Calculated properties

DFT-HSE06 run on Li3Ba2TaN4 (C2/c), (001) surface, 19.2 Å film finished: calculated E_g^dir = 2.357 eV
DFT (LDA) run on TiTa (P4/nmm, no. 129) (remark: doubtful: it includes the strain energy of another functional's geometry) finished: formation energy from the elements = 0.08 eV atom⁻¹
r2SCAN+D3(BJ)-ATM+SOC run on BaAu12 (C2/m, no. 12), In_Au center (site 2 of 3), sublattice concentration 1/24 finished: DOS within ~0.4 eV of E_F = 0.270 states/eV per atom
DFT-PBEsol run on Cs2BaCd2Se4 (C2/m) finished: mean atomic volume = 34.1 Å³ per atom
DFT-HSE06 run on Ca2AuGa (Amm2, no. 38) (remark: doubtful: it includes the strain energy of another functional's geometry) finished: formation energy from the elements = -0.57 eV atom⁻¹
DFT-r2SCAN run on Mg2Zn3Ga4 (Fmmm, no. 69), In_Ga center, sublattice concentration 1/16 finished: a = 5.175 Å, lattice constant b = 8.594 Å, lattice parameter c = 14.10 Å, mean dopant–neighbour distance over the 13 closest atoms = 3.070 Å, change in average atomic volume = 1.407 %
DSH run on AgC4NH3I (P-1, no. 2), Al_C center (site 3 of 4), sublattice concentration 1/16 finished: calculated E_LUMO − E_HOMO = 2.591 eV, net μ_spin per cell = 1 μ_B, largest atomic spin magnetic moment = 0.257 μ_B
DFT-r2SCAN run on Hf2Ti3Nb3C4 (P3m1, no. 156), P_C center (site 3 of 4), sublattice concentration 1/16 finished: DOS within ~0.4 eV of E_F = 0.629 states/eV per atom